Simulation summary

Task: estimate the r2SCAN result for ScSi on GaP(110).
Answer: interface energy -0.470 J/m²

Q: What does r2SCAN give for Ti₅Ge₃ in contact with InAs(100)?
A: The interface energy is 0.262 J/m².

Task: estimate the r2SCAN result for Li on Si(001).
Answer: interface energy -0.246 J/m²

Q: What does r2SCAN give for PtGa₂ in contact with Si(110)?
A: The interface energy is 0.796 J/m².

Q: What does r2SCAN give for Er₃Si₅ in contact with Cd₂SeTe(001)?
A: The interface energy is -0.174 J/m².

Task: estimate the r2SCAN result for La on BP(110).
Answer: interface energy -2.22 J/m²